{"formula": "an S vacancy with added 2 F near the interface of amorphous Al2O3 on monolayer MoS2", "case": "1.5 Å into the monolayer MoS2 from interface 1", "xc": "HSE06+D3(BJ)", "remark": "one site in one model; its depth differs with its charge; this method missed its lab check", "95Mo isotropic hyperfine interaction at the main spin-bearing atom, charge state -1 [MHz]": 57.7}